{"compound": "Y3TaO7", "space_group": "C2221", "method": "r2SCAN+rVV10", "electron effective mass [electron masses]": 1.18}
{"compound": "K2Zn3P2Br2", "space_group": "#46", "method": "PET-MAD-S 1.6 (machine-learned potential)", "remark": "without LO-TO splitting", "highest zone-center phonon [cm⁻¹]": 448}
{"compound": "Cd2SO", "space_group": "P4/mmm", "method": "PBE", "volume [Å³ per atom]": 17.4}
{"compound": "Ca2GeO4", "space_group": "#14", "method": "rigid-ion Morse (force field)", "shear modulus (Hill average) [GPa]": 31.95, "Young's modulus (Hill average) [GPa]": 82.97, "Poisson's ratio (Hill average)": 0.298, "longitudinal speed of sound in a polycrystal [km/s]": 5.592, "transverse speed of sound in a polycrystal [km/s]": 2.997, "elastic Debye temperature [K]": 409.0}
{"compound": "Ca-Mg-Mn-Bi compound CaMgMn2Bi4", "space_group": "#25", "method": "LDA", "remark": "doubtful", "density of states within about 0.2 eV of the Fermi level [states/eV per atom]": 0.505}
{"compound": "MgCdSSe", "space_group": "#156", "system": "biaxial ε∥ = +1.2%, (10-10) plane", "method": "PBE", "remark": "doubtful", "mean electronic relative permittivity": 5.461, "long-wavelength refractive index (mean over directions)": 2.337}
{"compound": "titanium platinum nickel silicide Ti2PtNiSi2", "space_group": "#11", "system": "applied [100]–[010] shear of +1.12%", "method": "PBEsol", "mean distance to the nearest neighbour [Å]": 2.397, "shortest distance from Pt to its first shell of neighbours [Å]": 2.421, "longest distance from Pt to its first shell of neighbours [Å]": 2.943}
{"compound": "calcium bismuth tantalum oxide Ca2BiTaO6", "space_group": "#25", "method": "HSE06@PBE", "calculated band gap [eV]": 2.64}
{"compound": "zinc blende HfC", "space_group": "#216", "method": "r²SCAN", "calculated band gap [eV]": 0.57}
{"compound": "strontium aluminum hafnium oxide SrAl2HfO6", "space_group": "#155", "system": "at p = 12 GPa", "method": "PET-MAD-S 1.6 (machine-learned potential)", "volume [Å³ per atom]": 9.6}
{"compound": "TaNb3As2P2", "space_group": "#8", "method": "LDA", "density of states within about 0.2 eV of the Fermi level [states/eV per atom]": 0.174}
{"compound": "Sr2MgGe2O7 melilite", "system": "+0.5% axial strain in the [001] direction", "method": "r²SCAN", "volume [Å³ per atom]": 14.9}